Simulation summary

## melt-quenched amorphous InGaZnO4 (quench rate 3 K/ps), Ga atom (bonded to 5 O at 1.87 to 2.13 Å) (the lower in coupling of 2 such), quenched sample no. 3, free of defects
r2SCAN with semicore states results
remark: such values missed their lab check; a learned potential made the glass
C_Q(⁷¹Ga): -16.4 MHz